First-principles data

wurtzite GaN [P63mc], Sn on Ga's site next to interstitial F, charge +1, spin 1/2, about C1 symmetry, nucleus: Ga with 4 N at 1.89 to 1.95 Å, 1.89 Å from the atom with the most spin / HSE06 hybrid DFT (remark: the isotropic part lacks core polarization) / principal ⁶⁹Ga hyperfine value (smallest in size) -102 MHz / principal ⁶⁹Ga hyperfine value (middle in size) -108 MHz / principal ⁶⁹Ga hyperfine value (largest in size) -110 MHz